Calculated properties

| crystal | space group | method | remark | result |
|---|---|---|---|---|
| ordered Hf$_{0.5}$Ti$_{0.5}$N | #166 | r2SCAN, for the best-conducting or the mean polarisation | above a zero of ε1 at 3.00 eV that is too damped to count | ħω_p of the lowest plasmon (most conductive polarisation or polarisation average) 15.43 eV |
| Sm$_{3}$GaO$_{6}$ | #36 | r2SCAN+rVV10 | 4f moments left out | magnetization M 0.0 μB/atom |